PbIBr$_2$ in C2/m | r²SCAN+rVV10 shifted to the HSE06 gap | RI (long-wavelength limit) 2.20 | optical dielectric constant 4.83 | n at 589 nm 2.36 | long-wavelength Δn 0.506 | birefringence (λ = 589 nm) 0.711 | direct-transition absorption onset at α = 1 × 10⁴ cm⁻¹ 2.92 eV
Rb$_4$La$_3$YS$_8$ in R$\bar{3}$m | r²SCAN+rVV10 shifted to the HSE06 gap | RI (long-wavelength limit) 2.13 | optical dielectric constant 4.53 | n at 589 nm 2.23 | long-wavelength Δn 0.099 | birefringence (λ = 589 nm) 0.123 | V-number 15
CrThSe$_3$ in Pnma | r²SCAN shifted to the HSE06 gap | RI (long-wavelength limit) 2.95 | optical dielectric constant 8.69 | n at 589 nm 3.60 | long-wavelength Δn 0.173 | birefringence (λ = 589 nm) 0.592 | direct-transition absorption onset at α = 1 × 10⁴ cm⁻¹ 1.94 eV
SrHf(PO4)2 in P-3 | r²SCAN shifted to the HSE06 gap | RI (long-wavelength limit) 1.68 | optical dielectric constant 2.82 | n at 589 nm 1.70 | long-wavelength Δn 0.036 | birefringence (λ = 589 nm) 0.037 | V-number 60
Sr$_3$EuIrO$_6$ in R$\bar{3}$c | r²SCAN shifted to the HSE06 gap | RI (long-wavelength limit) 2.25 | optical dielectric constant 5.05 | n at 589 nm 2.56 | long-wavelength Δn 0.497 | birefringence (λ = 589 nm) 1.728 | direct-transition absorption onset at α = 1 × 10⁴ cm⁻¹ 1.67 eV
LiBaLaSe$_3$ in Cmcm | r²SCAN+rVV10 shifted to the HSE06 gap | RI (long-wavelength limit) 2.37 | optical dielectric constant 5.61 | n at 589 nm 2.53 | long-wavelength Δn 0.074 | birefringence (λ = 589 nm) 0.095 | direct-transition absorption onset at α = 1 × 10⁴ cm⁻¹ 2.95 eV
Na3 S6 U1 Y2 in #12 | r²SCAN shifted to the HSE06 gap | RI (long-wavelength limit) 2.42 | optical dielectric constant 5.84 | n at 589 nm 2.03 | long-wavelength Δn 0.353 | birefringence (λ = 589 nm) 0.199 | direct-transition absorption onset at α = 1 × 10⁴ cm⁻¹ 1.20 eV
PuSbO5 in C2/c | r²SCAN shifted to the HSE06 gap | RI (long-wavelength limit) 2.07 | optical dielectric constant 4.30 | n at 589 nm 2.14 | long-wavelength Δn 0.340 | birefringence (λ = 589 nm) 0.384 | V-number 21
AcI$_2$F in R3m | r²SCAN+rVV10 shifted to the HSE06 gap | RI (long-wavelength limit) 2.01 | optical dielectric constant 4.03 | n at 589 nm 2.06 | long-wavelength Δn 0.055 | birefringence (λ = 589 nm) 0.061 | V-number 25
beta-K2Te2 in P63/mmc | r²SCAN+rVV10 shifted to the HSE06 gap | RI (long-wavelength limit) 2.19 | optical dielectric constant 4.79 | n at 589 nm 2.48 | long-wavelength Δn 0.567 | birefringence (λ = 589 nm) 1.243 | direct-transition absorption onset at α = 1 × 10⁴ cm⁻¹ 1.49 eV
TlAuPSe2S in C2/m | r²SCAN+rVV10 shifted to the HSE06 gap | RI (long-wavelength limit) 2.78 | optical dielectric constant 7.75 | n at 589 nm 3.09 | long-wavelength Δn 0.029 | birefringence (λ = 589 nm) 0.122 | direct-transition absorption onset at α = 1 × 10⁴ cm⁻¹ 2.31 eV
Sm2O3 in P-3m1 | r²SCAN shifted to the HSE06 gap | RI (long-wavelength limit) 2.01 | optical dielectric constant 4.04 | n at 589 nm 2.05 | long-wavelength Δn 0.035 | birefringence (λ = 589 nm) 0.035 | V-number 42
Sn$_2$(SO$_4$)$_3$ in R$\bar{3}$ | r²SCAN shifted to the HSE06 gap | RI (long-wavelength limit) 1.67 | optical dielectric constant 2.80 | n at 589 nm 1.70 | long-wavelength Δn 0.009 | birefringence (λ = 589 nm) 0.009 | V-number 40
RbHgCrF$_6$ in P312 | r²SCAN+U shifted to the HSE06 gap | RI (long-wavelength limit) 1.50 | optical dielectric constant 2.24 | n at 589 nm 1.51 | long-wavelength Δn 0.052 | birefringence (λ = 589 nm) 0.059 | V-number 44
C$_{14}$H$_{14}$O$_2$Se$_2$ in P$\bar{1}$ | r²SCAN+rVV10 shifted to the HSE06 gap | RI (long-wavelength limit) 1.89 | optical dielectric constant 3.58 | n at 589 nm 1.96 | long-wavelength Δn 0.161 | birefringence (λ = 589 nm) 0.172 | V-number 18
Gd2ReO5 in I4/m | r²SCAN shifted to the HSE06 gap | RI (long-wavelength limit) 2.36 | optical dielectric constant 5.55 | n at 589 nm 2.56 | long-wavelength Δn 0.190 | birefringence (λ = 589 nm) 0.163 | direct-transition absorption onset at α = 1 × 10⁴ cm⁻¹ 2.13 eV